Computed values

* Cs5PtSeI in No. 160, non-spin-polarized: r2SCAN ΔHf -0.92 eV atom⁻¹